Simulation summary

formula	symmetry	system	theory	result
Ni₃CoGe₄	No. 146	lattice parameters set to CoNi₃Si₄ values	DFT-PBEsol	mean NN distance 2.328 Å; average nearest-neighbor distance at the 13-coordinate Ge site 2.547 Å
Pb₃SeTe₂	No. 12	-	PET-OMat-S (machine-learned potential)	E_form -0.46 eV/atom